[HSE06+D3] BaSbI (P21/m): density = 6.01 g/cm³, energy above competing phases = -44 meV/atom
[r2SCAN+rVV10] LiAgO (I4/mmm): density = 5.58 g/cm³, energy above competing phases = 9 meV/atom, cohesive energy = 3.67 eV/atom
[GGA-PBEsol] Sr4NiPt (R-3m): density = 4.67 g/cm³, states at Fermi level = 0.36 per eV per atom
[r2SCAN+rVV10] caesium metaarsenite (Pc): density = 4.54 g/cm³, energy above competing phases = 10 meV/atom, cohesive energy = 4.04 eV/atom
[r²SCAN] ZnAu2O4 (I41/a): density = 10.38 g/cm³, energy above competing phases = 11 meV/atom, cohesive energy = 3.37 eV/atom
[r2SCAN+rVV10] CsBi2ClF6 (Amm2): density = 6.40 g/cm³, cohesive energy = 3.81 eV/atom
[r²SCAN] ThMn2Al3 (P6/mmm): density = 6.45 g/cm³, energy above competing phases = -35 meV/atom, cohesive energy = 4.27 eV/atom, states at Fermi level = 0.50 per eV per atom
[r2SCAN+rVV10] K3Sn2O3Br (P-3m1): density = 3.77 g/cm³, energy above competing phases = 25 meV/atom, cohesive energy = 3.88 eV/atom
[r²SCAN] dilithium imide (P21/m): density = 1.51 g/cm³, energy above competing phases = 24 meV/atom, cohesive energy = 3.13 eV/atom [experiment: Li2NH (anti-fluorite, Fm-3m): density = 1.48 g/cm³]
[r²SCAN] Sr3SnTe4 (I4/mmm): density = 5.07 g/cm³, energy above competing phases = 24 meV/atom, cohesive energy = 3.79 eV/atom
[r2SCAN+rVV10] KLi4Sb4 (Immm): density = 4.40 g/cm³, energy above competing phases = 91 meV/atom, cohesive energy = 2.54 eV/atom, states at Fermi level = 0.22 per eV per atom
[r²SCAN] SrAl2Si2 (I4/mmm): density = 3.08 g/cm³, energy above competing phases = 63 meV/atom, cohesive energy = 3.96 eV/atom, states at Fermi level = 0.14 per eV per atom
[r²SCAN] half-Heusler TiIrAs: density = 10.18 g/cm³, energy above competing phases = -85 meV/atom, cohesive energy = 5.86 eV/atom
[GGA-PBEsol] SrPd3Cu2 (P6/mmm): density = 8.68 g/cm³, states at Fermi level = 0.41 per eV per atom
[r²SCAN] CaTiO3 (P4/mbm): density = 4.03 g/cm³, energy above competing phases = 25 meV/atom, cohesive energy = 6.48 eV/atom [experiment: CaTiO3 (orthorhombic phase II, Pnma): density = 4.1 g/cm³ (298 K)]
[r2SCAN+rVV10] Y2BiPo (R-3m): density = 7.89 g/cm³, energy above competing phases = 6 meV/atom, cohesive energy = 4.61 eV/atom, states at Fermi level = 0.44 per eV per atom
[r²SCAN] Zn2SnS3 (Pnma): density = 4.39 g/cm³, cohesive energy = 3.30 eV/atom
[r²SCAN] RaRh2Si2 (I4/mmm): density = 7.47 g/cm³, energy above competing phases = 6 meV/atom, cohesive energy = 5.20 eV/atom, states at Fermi level = 0.26 per eV per atom
[r²SCAN] RaGa2 (P6/mmm): density = 6.62 g/cm³, energy above competing phases = -47 meV/atom, cohesive energy = 2.84 eV/atom, states at Fermi level = 0.61 per eV per atom
[r²SCAN] LaNiSn3 (I4mm), non-spin-polarized: density = 7.64 g/cm³, cohesive energy = 4.20 eV/atom, states at Fermi level = 0.267 per eV per atom
[r2SCAN+rVV10] Sr4Cd3Se7 (R3): density = 5.41 g/cm³, energy above competing phases = 81 meV/atom, cohesive energy = 3.79 eV/atom
[r2SCAN+rVV10] potassium tribromide (Pa-3): density = 3.48 g/cm³, cohesive energy = 2.36 eV/atom
[r2SCAN+U] chromic fluoride (R-3c): density = 3.90 g/cm³, energy above competing phases = -220 meV/atom [experiment: density = 3.8 g/cm³ (288 to 298 K)]
[r²SCAN] NH4GaBr4 (Pnma): density = 2.97 g/cm³, cohesive energy = 2.99 eV/atom